DFT results

anatase (TiO2), titanium vacancy, μ_tot(q = -1) = 1 μB, μ_tot(q = -2) = 0 μB, q = -2 in a metastable atomic configuration by DD-r2SCAN (remark: one charge is never the lowest (negative U); the host also self-traps holes; such values missed their lab check) → emission bandwidth at 0 K for hole capture by a center of charge -2 0.69 eV